Simulation summary

At the r²SCAN level, ScPdSi [Pnma, No. 62] (geometry optimized at the r²SCAN level, axis convention b < a < c) shows a ⟨v_F⟩ of 3.56 ×10⁵ m/s.
At the r2SCAN+rVV10 level, polar o-Hf0.5Zr0.5O2 co-doped on the cation sublattice with In (3.12%) and Ta (3.12%) (fully relaxed, single Hf15Zr15InTaO64 SQS) (remark: not checked against measurements) shows an ε_∞ (mean) of 4.91.
At the rev-vdW-DF2 level, the band of the symmetric N-H stretch of weakly hydrogen-bonded NH2 bonded to Si (2 modes per cell) at the reacting site before the step N-H* + SiH3(NiPr2) → N-SiH3* + HNiPr2 on NH2/NH-terminated β-Si3N4(0001) (6.0 NH2 nm⁻², 6.0 NH nm⁻²) (cell covering 1.5 square nanometres) (remark: such values missed their lab check in r2SCAN+rVV10) shows an intensity-weighted band center in the harmonic approximation of 3392 cm-1.
At the ωB97M-V//ωB97X-D3(BJ) level, the gas-phase dissociation SiH2(NCMe) → SiH(NCMe) + H (NCMe: acetonitrile) (remark: not checked against measurements) shows a BDE at 0 K of 3.17 eV.
According to r2SCAN+rVV10, the reaction InCl3(g) → InCl2* + Cl* (dissociative adsorption) at two bonded surface atoms (bare Si and bare Si) on otherwise H-covered Si(110) (1.25 nm² cell) (remark: not checked against measurements) has a ΔE_rxn from the separated reactants to the product of -3.09 eV.
At the ωB97M-V//r2SCAN+rVV10 level, the reaction O-H* + Hf(MeCp)2Me(OMe) → O-Hf(MeCp)Me(OMe)* + MeCpH (first ligand exchange) on α-cristobalite SiO2(101) with 4.9 single silanols per nm² (1.63 nm² cell) (remark: not checked against measurements) shows an E_ads before reaction (negative = bound) of -1.25 eV, a reaction energy with both reactants and products at infinite separation of -0.58 eV, an energy change from the separated reactants to the separated products, at the energetically preferred site found of -0.92 eV, a reaction energy excluding product desorption (separated reactants to adsorbed products) of -0.88 eV and a desorption energy of the volatile product of 0.29 eV.
At the transition-state theory on ωB97M(2)//PBE0-D3(BJ) level, the gas-phase reaction PH2(NMe2) → PH3 + MeN=CH2 (remark: not checked against measurements) shows a log10[k∞(200 °C)/s⁻¹] of -23.3, a log10[k∞(300 °C)/s⁻¹] of -16.9 and a log10[k∞(400 °C)/s⁻¹] of -12.4.
According to LAK on r2SCAN geometries, a Zn atom (neighbours O at 1.99, 2.01, 2.03 and 2.18 Å; nearest metal Ga at 3.15 Å; 2.03 Å from the defect) at an O vacancy (charge +1; the missing O was bonded to 2 Ga and 1 Zn; nearest metals Ga at 1.8 Å, Zn at 2.0 Å, In at 2.5 Å, Ga at 3.0 Å and Zn at 3.2 Å) in amorphous In-Ga-Zn oxide (In:Ga:Zn = 2:3:1) (remark: a learned potential made the glass; it may ionize in a larger cell; this form is never the stable one in HSE06) has a s-like net spin within the atom's PAW radius of 0.014 electrons, a p-electron spin moment of the atom within its PAW sphere of 0.013 electrons and a d-orbital spin population in the atom's PAW sphere of 0.009 electrons.
According to ωB97M-V//ωB97X-D3(BJ), scission of the bond to H in gaseous CH2=NH yielding HCNH (parent molecule: methanimine) (remark: not checked against measurements) has a BDE at 0 K of 4.05 eV.
According to ωB97M-V/C-PCM//B3LYP-D4 with no outer waters, the aqueous half-reaction [Sn(C2O4)(OH)2(H2O)2] + 2 H⁺ + 2 e⁻ ⇌ [Sn(C2O4)(H2O)2] + 2 H2O (ligand, in any protonation state: oxalate) (remark: the same calculation in ωB97M-V/SMD missed its lab check) has a standard reduction potential E° versus the standard hydrogen electrode of 0.39 V.
According to r²SCAN, m-HfO2 (P21/c) with Si on 12.5% of cation sites, arranged so the dopants fill neighbouring cation planes in turn, the planes normal to the polar phase's b axis (unstrained Hf28Si4O64 supercell) (remark: not checked against measurements; the monoclinic phase is strongly distorted) has a pseudocubic short-axis length of 5.010 Å, a second-longest pseudocubic lattice parameter of 5.080 Å and a longest pseudocubic axis of 5.350 Å.
According to GGA-PBEsol, TiO2 in its rutile form ((101) film strained 25% of the way to the lattice of MoO2, space group P1, the ideal rutile cell's axes) (remark: not checked against measurements; its symmetry isn't settled) has a lattice parameter a of 4.600 Å, a lattice parameter b of 4.656 Å, a c of 2.933 Å, a volume per f.u. of 31.41 Å³ and a maximum deviation from 90° of the angles between lattice vectors of 0.7 °.
At the LAK on r2SCAN geometries level, an O atom (bonded to 4 In; 3.06 Å from the defect) at interstitial H (charge +1; as a hydroxyl; nearest metals Ga at 2.3 Å, Zn at 2.5 Å, Zn at 2.5 Å, In at 2.6 Å and Zn at 2.7 Å) in amorphous InGaZnO4 (remark: such values missed their lab check; a learned potential made the glass) shows a ¹⁷O C_Q of 3.45 MHz.
According to r2SCAN+rVV10, a B atom (in BCl2; bonded to 2 Cl, and to O of the surface) of reacted BCl3 (split into BCl2 (on O) and Cl (on Al)) on a-Al2O3 (7.2 F/nm²) (θ = 0.90 nm⁻²) (remark: one small patch, and a learned potential made the glass; the surface is metastable, as it has a lower form; other products may be lower) has a distance from B to its nearest bonded Cl neighbour of 1.75 Å, a longest B–Cl bond of 1.84 Å, a B–O(surf) bond length of 1.31 Å and a height above the topmost non-hydrogen atom of the adsorbate-free surface of 0.7 Å.
At the ωB97M-V/SMD//B3LYP-D4 level, the second intermediate in the aqueous cleavage of the Si-O bond of Si(OPO(OH)2)(OSiH3)2-OSiH3 (a cluster model of SiO2) by HF with H3O⁺ (3 further explicit waters, etchant at 1 mol/L, its parts already together, associative path; at this point: adduct) shows a Si-O WBO (bond to leaving group) of 0.38, an intrinsic atomic orbital partial charge on the central silicon atom of 1.93 e, an intrinsic atomic orbital (IAO) charge of the departing oxygen of -0.82 e and a Wiberg bond index of the newly formed Si–F bond of 0.50.
According to CCSD(T)//ωB97X-D3(BJ), the gas-phase dissociative ionization e⁻ + MnCl(CO) → Mn(CO)⁺ + Cl + 2 e⁻ (remark: not checked against measurements; spin-contaminated) has a thermochemical threshold E_th(0 K) of 10.77 eV.
At the r2SCAN-D4//ωB97X-D3(BJ) level, gaseous RhF5 (remark: the singlet is spin-contaminated, so the true gap may be twice this) shows a S–T gap (E_singlet − E_triplet) of 24.8 kJ mol⁻¹.
At the r2SCAN+rVV10 level, the reaction MoCl5 → MoCl4* + Cl* at a full inhibitor layer of hexafluoroacetylacetone (enol) (bound by Hhfac → C5HO2F6* + ½ H2; 2.8 per nm²) on bare TiN(100) (1.78 nm² cell) (remark: not checked against measurements; an unconfirmed saddle; the adsorbed precursor is ionized, so this holds only at about one per cell) shows an energy barrier with respect to the adsorbed state of 0.81 eV.
According to rev-vdW-DF2 on r2SCAN+rVV10 geometries, Sc single atom on defective free-standing 1H-WSe2 monolayer with one missing W atom (remark: not checked against measurements; a trap on the path costs more to leave; from below, a trap on the path costs more to leave; leaving the opening costs more) has an energy barrier for penetration through the sheet from above, measured from the landing site of 0.03 eV and a through-layer migration barrier for an atom landing on the lower face, relative to its landing site of 0.03 eV.
According to PBE0-D3(BJ)//ωB97X-D3(BJ), gaseous Pd(acac)⁺ (singlet, cation of: (acetylacetonato)palladium) has a singlet–triplet electronic energy gap (E_T − E_S) of 0.40 eV.
At the r2SCAN+rVV10 level, a free-standing (100) slab of tetragonal (P42/nmc) HfO2 with 8 cation layers (hkl in the 3.6 × 3.6 × 5.2 Å cell setting, 1 HF/37 Å² adsorbed on each face) (remark: not checked against measurements; it may have no barrier to the lower form; only metastable) shows a surface stress along the 5.16 Å cell edge (tensile positive) of -1.60 N/m, a τ_⊥ (surface stress normal to the 5.16 Å cell edge, tension positive) of 2.60 N/m and an abs. shear surface stress (along the 5.16 Å cell axis) of 0.01 N/m.
At the r²SCAN level, an O atom (bonded to 3 In and 1 Zn; 3.88 Å from the defect) at interstitial H (charge +1; as a hydroxyl; nearest metals In at 2.6 Å, In at 2.7 Å, In at 2.9 Å, In at 3.0 Å and In at 3.2 Å) in amorphous InZnO_x (In/Zn = 5/1) (remark: not checked against measurements; a learned potential made the glass; without the cell's charged background, about 0.2 eV higher per unit of positive charge; with the core hole its sign may differ) shows an O 1s BE shift (initial state only) vs. mean O BE of the defect-free film of 0.16 eV and an initial-state O 1s core-level shift (CLS) from the same atom's binding energy in the pristine structure of 0.12 eV.
According to RPBE + Boltzmann transport with electron-phonon scattering, NaTl-type LiZn [Fd-3m, No. 227] (remark: the same calculation in r2SCAN missed its lab check on Hall coefficients for a constant mean free path) has an ordinary R_H at 295 K (low-field limit, negative if electron-like) of 1.18 ×10⁻¹⁰ m³/C and a phonon-limited μ_H(295 K) of 13 cm2/V·s.
At the r²SCAN level, the silicon adatom on a (211)-oriented, Si-terminated surface of CuAl2-structure Ta2Si (ideal, unreconstructed surface) (remark: not checked against measurements; another, rearranged cut of this plane is lower; this ideal face wouldn't be stable in equilibrium) shows a Vineyard attempt frequency across [-111] of 33 THz and a magnitude of the imaginary frequency at the saddle point, across [-111] of 2.6 THz.
At the binary-encounter-Bethe (BEB) theory on Hartree-Fock orbitals with an ωB97M-V threshold level, gaseous Zr(NEtMe)4 (name: tetrakis(ethylmethylamido)zirconium (TEMAZ)) (remark: not checked against measurements; Hartree-Fock's electronic state may differ from DFT's) shows an electron-impact total ionization cross section (TICS) at 8 eV of 0.288 Å², an electron-impact total ionization cross section (TICS) at 10 eV of 1.41 Å², an electron-impact total ionization cross section (TICS) at 12 eV of 2.85 Å², an electron-impact total ionization cross section (TICS) at 15 eV of 6.53 Å², an electron-impact total ionization cross section (TICS) at 20 eV of 16.1 Å² and an electron-impact total ionization cross section (TICS) at 30 eV of 30.7 Å².
According to LAK on r2SCAN geometries, an O atom (bonded to 3 In at 2.05 to 2.11 Å) in amorphous In2O3 (non-defective cell, melt-quench realization 2) (remark: such values missed their lab check; a learned potential made the glass) has a ¹⁷O C_Q of 4.53 MHz.
At the ωB97M-V/SMD//B3LYP-D4 level, the intermediate in the aqueous oxidation of the Ge-Si bond of Ge(SiH3)(OH)2-SiH3 (a cluster model of SiGe) by H2O2 with HCl (3 further explicit waters, etchant at 1 mol/L, its parts already together, multistep oxidation; at this point: with the bond broken and nothing in its place) shows an intrinsic atomic orbital partial charge on the central germanium atom of 0.45 e and an intrinsic atomic orbital (IAO) charge of the departing silicon of 1.01 e.
According to RPBE on rescaled PBEsol geometries, platinum (Pt) [Fm-3m, No. 225] (remark: not checked against measurements) has a ballistic conductance per cross-sectional area of the bulk crystal for [100] transport at 300 K of 2.06 ×10¹⁵ S/m².
According to rev-vdW-DF2, the reaction Ru(dmbd)(CO)3(g) + 4 chd(g) → Ru(s) + 2/3 dmbd(g) + 14/3 C6H6(g) + 1/3 CH3CCH(g) + 3 H2O(g) (chd: 1,3-cyclohexadiene, dmbd: 2,3-dimethylbutadiene) (remark: this method missed its lab check, putting depositions too far uphill) has an electronic contribution to the reaction energy of -2.23 eV, a ΔG at 200 °C with each gas at 1 bar of -4.53 eV, a ΔG at 300 °C with each gas at 1 bar of -4.98 eV and a ΔG at 400 °C with each gas at 1 bar of -5.43 eV.
According to r2SCAN+rVV10//rev-vdW-DF2, EtCp-covered CoSi2(110) with Co/Si termination (1.62 nm² of surface per periodic cell) (remark: not checked against measurements) has an adsorbate formation energy averaged over the layer, 0.6 nm⁻², with chemical potentials set by CH4(g) and H2(g) of 6.77 eV, an adsorbate formation energy averaged over the layer, 1.2 nm⁻², with chemical potentials set by CH4(g) and H2(g) of 6.65 eV, an adsorbate formation energy averaged over the layer, 1.9 nm⁻², with chemical potentials set by CH4(g) and H2(g) of 6.79 eV, an adsorbate formation energy averaged over the layer, 2.5 nm⁻², with chemical potentials set by CH4(g) and H2(g) of 6.84 eV, an adsorbate formation energy averaged over the layer, 3.1 nm⁻², with chemical potentials set by CH4(g) and H2(g) of 7.01 eV and an adsorbate formation energy averaged over the layer, 4.9 nm⁻², with chemical potentials set by CH4(g) and H2(g) of 7.60 eV.
According to PBE0-D3(BJ), the gas-phase reaction Zr(OMe)4(CO) → Zr(OMe)4 + CO (remark: not checked against measurements) has a ΔH_diss(298 K) of the bond of 9.0 kJ mol⁻¹ and a reaction entropy at 298 K and 1 bar of 102 J/(mol K).
At the PBEsol + Boltzmann transport level, Cu2Cd Laves phase [P6_3/mmc, No. 194] (remark: the same calculation in r2SCAN missed its lab check) shows a λ_a at 295 K, electron mean free path from (ρλ)_a/ρ_ph,a of 14.1 nm, an electron mean free path in the c direction at 295 K, as the ρλ product over the electron-phonon resistivity of 13.2 nm, an a-axis electron mean free path at 295 K (current-weighted average) of 16.0 nm and a current-weighted electron MFP along c at 295 K of 14.2 nm.